First-principles data

crystal & symmetry & system & experiment & theory & remark & ionization energy [eV] \\
\hline
sanmartinite (ZnWO$_4$) & - & (001) slab, 7.5 Å slab & - & DFT (PBE) & - & 7.53 \\
SnSSe & P3m1 & atomically thin sheet, thickness of 3 layers & - & BLYP+D3 & doubtful & 5.84 \\
GeS$_2$ & P4$_2$/nmc & atomically thin sheet, thickness of 2 layers & - & PBE+D3(BJ) & - & 5.64 \\
W2MoS6 & - & sheet & - & DFT (LDA) & - & 6.02 \\
W$_3$SeS$_5$ & - & atomically thin sheet & - & DFT (PBE) & doubtful & 5.32 \\
(10$\bar{1}$0) ordered Mg$_{0.5}$Zn$_{0.5}$O surface & R$\bar{3}$m & 5.3 Å slab & - & HSE06@PBE & - & 6.26 \\
GeBiSbTe₄ & Cm & free-standing 2D crystal, layer number N = 1 & - & PBE+rVV10L & doubtful & 5.18 \\
(110) rocksalt NaBr surface & - & 10.5 Å slab & - & DFT (LDA) & - & 6.05 \\
wurtzite AlN & P63mc & (10-10) surface, 10.8 Å film & AlN (P63mc): ionisation energy = 9.5 eV (air-exposed epitaxial film, unchanged after sputter and anneal, synchrotron ARUPS) & SCAN & - & 5.88 \\
(100) ordered Cs$_{0.5}$Rb$_{0.5}$O surface & Imm2 & 10.5 Å slab & - & DFT (PBE) & - & 1.97 \\
(110) zincblende HfC surface & - & 14.1 Å slab & - & HSE06@PBE & - & 3.52 \\
(11$\bar{2}$0) CdMnTe$_2$ surface & P$\bar{3}$m1 & 4.1 Å slab & - & DFT (PBEsol) & - & 4.98 \\
(10$\bar{1}$0) NiAs-type MgTe surface & P6$_3$/mmc & 14.5 Å slab & - & DFT (PBEsol) & - & 5.67 \\
(010) AgCuS surface & Cmcm & 13.4 Å slab & - & DFT (PBEsol) & - & 4.84 \\
CdHfAs2O8 & I-4m2 & (100) surface, 10.3 Å film & - & DFT (PBE) & - & 7.41 \\
(11$\bar{2}$0) ordered CdS$_{0.5}$Se$_{0.5}$ surface & P3m1 & 8.6 Å slab & - & DFT (PBE) & - & 5.98 \\